Calculated properties

At the ωB97M-V//r2SCAN+rVV10 level, the reaction Al(C2H5)2* + F* → Al vacancy + AlF(C2H5)2(g) at a top Al atom (originally bonded to 3 F and 3 O) on fluorinated alpha-Al2O3(0001), 10.2 F/nm² (in a rebuilt form of the surface, 1.37 nm² cell) (remark: not checked against measurements; a state may be metastable; the starting site has a lower form; the surface has many rebuilt forms, and lower ones may exist) shows a desorption energy of the etch product of 3.67 eV.

At the RPBE//r2SCAN+rVV10 level, the reaction Hf(NMe2)* + 3 Cl* → Hf vacancy + HfCl3(NMe2)(g) at a top Hf atom (originally bonded to 4 O and 3 Cl) on chlorinated m-HfO2(-111), Cl areal density 9.2 × 10¹⁴ cm⁻² (1.31 nm² cell) (remark: not checked against measurements; includes the strain of a crowded layer; may include a rearrangement of the surface) shows a desorption energy of the etch product of -0.49 eV.

According to rev-vdW-DF2//r2SCAN+rVV10, the reaction Al(py)* + 3 F* → AlF3(py)(g) (py = pyridine) at the added Al atom (originally bonded to 5 F) on α-AlF3(01-12) with a single AlF3 ad-unit (1.92 nm² cell) (remark: not checked against measurements; a state may be metastable) has a desorption energy of the etch product of 2.23 eV.